Crystal & Space group & Case & Method & Remark & Result & observed \\
\hline
Mo2FeTe4 & P-1 & - & PET-OMat-S (machine-learned potential) & - & lowest zone-center optical phonon frequency (negative if imaginary) 69.03 cm⁻¹ & - \\
SrHfGe2O6 & F-43m & - & MACE-MPA-0 (machine-learned potential) & without LO-TO splitting & ω$_{max}$(Γ) 815 cm⁻¹ & - \\
Al$_5$Co$_3$GeNi$_3$ & #35 & at the lattice parameters of Co$_3$Ru$_3$Al$_5$Ge & DFT (r2SCAN) & - & magnetic moment 0.23 μB per atom & - \\
ClIZr & #2 & - & r²SCAN+D3(BJ)+SOC & doubtful: it includes the strain energy of another functional's geometry & energy relative to the C2/m ordering 14.79 meV/atom & - \\
As$_3$Ga$_2$In$_3$Sb$_2$ & #119 & under uniaxial strain of -2.4% in the [100] direction & PET-MAD-S 1.6 (machine-learned potential) & - & V/N 28.2 A^3/atom & - \\
BaMnO$_6$Os & #149 & (0001) plane strained biaxially by -4.5% & DFT (r2SCAN) & - & (0001) out-of-plane strain 4.643 % & - \\
carbon ditelluride & #60 & - & GW (G0W0@HSE06) & - & theoretical direct gap E$_g$,dir 2.484 eV & - \\
Al$_2$C$_2$Hf$_3$Ta & #164 & - & PET-MAD-S 1.6 (machine-learned potential) & - & ΔE$_f$ -0.74 eV atom⁻¹ & - \\
Sr2AgAuO4 & C2/m & - & DFT (PBEsol) & - & lowest zone-center optical phonon frequency (negative if imaginary) 67.22 cm⁻¹ & - \\
Al$_4$Cr$_3$ & #139 & (001) plane strained biaxially by -0.8% & DFT (PBEsol) & - & V/N 13.1 A^3/atom & - \\
GaGeScTe$_4$ & - & isolated sheet & DFT (PBEsol) & doubtful & vacuum work function 5.48 eV & - \\
FrCrTe2 & R-3m & - & AM05+U & - & V/N 33.5 A^3/atom & - \\
C$_2$Nb$_3$ & #63 & - & DFT (PBEsol) & - & density of electronic states g(E) within roughly 0.2 eV on either side of the Fermi level 0.402 states/eV per atom & - \\
BaCu$_2$O$_2$ & #141 & - & HSEsol & - & theoretical band gap 2.57 eV & - \\
GeMoO$_4$ & #47 & - & hybrid DFT (HSE06) & - & magnetic moment 0.11 μB per atom & - \\
GeHf$_3$SiTa & #40 & - & DFT (PBEsol) & - & density of electronic states g(E) within roughly 0.4 eV on either side of the Fermi level 0.412 states/eV per atom; energy relative to the C2 ordering -1.121 meV/atom & - \\
GaGeKO$_4$ & #82 & under uniaxial strain of -1% in the [110] direction & DFT (PBEsol) & - & V/N 16.3 A^3/atom & - \\
cubic barium zirconate & #221 & (110) plane strained biaxially by -3% & DFT-LDA & - & mean electronic dielectric constant ε$_∞$ 4.938; isotropically averaged refractive index n(λ → ∞) 2.222 & unstrained BaZrO3 (Pm-3m): electronic permittivity = 4 \\
Co3Ni3Ru2 & Pmmm & - & HSE12s & - & theoretical band gap 0.00 eV & - \\
TaNbO5 & Pm & +2.4% biaxial strain in the (001) plane & DFT (r2SCAN) & doubtful & reciprocal of the direction-averaged inverse hole effective mass 2.208 m₀; strain-induced change in total energy 22.76 meV/atom & - \\
Cd$_3$Fe$_4$Ge & #123 & at the lattice parameters of Fe$_4$Al$_3$Ge & optB86b-vdW & - & magnetic moment 0.59 μB per atom & - \\
TaTiW$_2$ & #225 & - & PET-MAD-S 1.6 (machine-learned potential) & - & lowest zone-center optical phonon frequency (negative if imaginary) 115.7 cm⁻¹ & - \\
CGaHfMn & #187 & - & DFT (r2SCAN) & doubtful: it includes the strain energy of another functional's geometry & ΔE$_f$ -0.38 eV atom⁻¹ & - \\
In$_3$SbSe$_6$ & #11 & - & SevenNet-l3i5+D3(BJ) (machine-learned potential) & without LO-TO splitting & ω$_{max}$(Γ) 215 cm⁻¹ & - \\